1. Pt12HfIn7 (P3m1, no. 156), far pair: r2SCAN meta-GGA shortest distance between the two Hf atoms 4.464 Å